When the point defect Na_W in WAl5 in P6_322, No. 182 (site fraction 1/8) is calculated with r²SCAN+SOC, the substitution energy is 3.23 eV. When Ta substituting for Cu in La2Cu2O5 in Pbam (1 in 8) is calculated with SevenNet-0 (machine-learned potential), the substitution energy is -5.56 eV. When the point defect Sn_In in NiCu2In in P4/mmm, No. 123 (site fraction 1/8) is calculated with optB88-vdW, the density of states within about 0.4 eV of the Fermi level is 0.451 states/eV per atom. We ran PBEsol on a neutral Mg vacancy (site 4 of 4) in Mg7ZnO8 in P4/mmm (32-atom cell, from the pure elements) and found that its formation energy is 7.69 eV. When the Y3PdAl3Si2(10-10) surface in P-62m, No. 189 (slab thickness = 5.9 Å) is calculated with LDA, the work function is 2.95 eV. When a nanosheet of ordered PtS1.5Se0.5 in Cm, No. 8 (2 ML) is calculated with rVV10, the cleavage energy is 0.53 J/m2. We ran PBEsol on Hg6TeS5 in P1, No. 1 and found that its mean electron effective mass is 0.72 m_e. We ran r²SCAN+SOC on MgSc2Fe in P4/mmm and found that its density of states within about 0.2 eV of the Fermi level is 0.333 states/eV per atom.